Computed values

At the B3LYP-D4/C-PCM level, the intermediate in the aqueous cleavage of the Si-O bond of Si(OH)2-O in the ring Si(OH)2O(SiH2O) (a cluster model of strained SiO2) by HF with H3PO4 (3 further explicit waters, etchant at 1 mol/L, its parts already together, associative path; at this point: adduct) shows an interatomic distance r(Si-O) for the bond to the departing group of 1.911 Å, an interatomic distance between Si and F in the new bond of 1.671 Å and an angle of the new bond relative to the bond to the leaving group of 175 °. At the r²SCAN+rVV10 level, Pca2₁ ZrO₂ with Ca on 6.25% and W on 6.25% of the cation sites (unstressed, one Zr₂₈Ca₂W₂O₆₄ SQS, uniform polarization inversion, polar → tetragonal → reversed polar) (remark: not checked against measurements) shows a ferroelectric switching barrier of 22.1 meV per formula unit, an energy of the polarization-reversed state with respect to the starting state, for a fixed dopant arrangement of -8.4 meV per formula unit and a spontaneous polarisation along c, taken as half the switched charge of 52.5 μC/cm². According to hybrid DFT (HSE06), interstitial helium (Heᵢ) diffusion in zinc blende AlAs [#216] (path: the lowest for long-range travel, charge 0) (remark: not checked against measurements) has a lowest principal value of the elastic dipole difference, saddle point minus orientation-averaged ground state (positive = expansive) of -2.1 eV, a ΔP_2 (ΔP_1 ≤ ΔP_2 ≤ ΔP_3), principal values of the saddle-point elastic dipole minus the orientation-averaged ground-state dipole, positive = expansive of 3.0 eV and a maximum eigenvalue of the elastic dipole difference P_saddle − ⟨P_gs⟩, with ⟨ ⟩ the average over orientations (positive = expansive) of 3.0 eV. At the LAK with a full core hole on r²SCAN geometries level, an O atom (of a hydroxyl; neighbours Ga at 1.85 Å (which has 4 O), In at 2.12 Å (6 O); H at 1.019 Å; 1.02 Å from the defect) at interstitial H (charge +1; as a hydroxyl; nearest metals Ga at 2.4 Å, Ga at 2.5 Å, In at 2.5 Å, Ga at 2.7 Å and Ga at 3.3 Å) in In-Ga-O in the amorphous phase (In:Ga at. ratio 1:5) (remark: such values missed their lab check; a learned potential made the glass) shows a chemical shift of the O K absorption edge onset vs. the same atom with the defect absent of 1.45 eV and an O K-edge XAS spectral centroid relative to that of the same atom in the absence of the defect of 1.31 eV. At the HSE06 on r²SCAN geometries level, an O atom (bonded to 2 Ga and 1 Zn at 1.80 to 1.98 Å) in a-InGaZnO (In:Ga:Zn = 1:3:2) (melt-quench model no. 6, without defects) (remark: such values missed their lab check; a learned potential made the glass) shows an oxygen-17 quadrupolar coupling C_Q of 4.11 MHz. According to r²SCAN+rVV10, an O vacancy near the interface of amorphous HfO₂ on single-layer WSe₂ (interface 1, depth 4.6 Å into a-HfO₂, 4 hafnium neighbors) (remark: one site in one model; a lower structure may be missing; the same calculation in HSE06 missed its lab check) has a U_eff (q = +1) of -0.35 eV. According to PBEsol ΔSCF on r²SCAN geometries, Mo on W's site next to P on Se's site in 2H-WSe2 [P63/mmc] (2H polytype, at the measured lattice, charge -1, atom: P with 2 W at 2.43 Å and 1 Mo at 2.44 Å, part of the defect) (remark: such values missed their lab check, which had only other elements) has a P 2p binding energy minus that of phosphorus substituting for selenium in charge state -1 of 0.01 eV. According to transition-state theory on r²SCAN+rVV10, the reaction GaCl3(g) + H* → GaCl2* + HCl(g) (exchange with a surface group; the two bonds swap partners) at a surface Ge atom on hydrogen-covered germanium (111) surface (lateral cell area of 1.25 nm²) (remark: not checked against measurements) has a lg(r/s⁻¹) per free surface site, gas → TS, 1 Torr, 300 °C of -2.4, a lg(r/s⁻¹) per free surface site, gas → TS, 1 Torr, 400 °C of -1.7, a lg(r/s⁻¹) per free surface site, gas → TS, 1 Torr, 500 °C of -1.1, a log k (base 10, s⁻¹) referenced to the adsorbed state, T = 300 °C of 3.0, a log k (base 10, s⁻¹) referenced to the adsorbed state, T = 400 °C of 4.5 and a log k (base 10, s⁻¹) referenced to the adsorbed state, T = 500 °C of 5.6.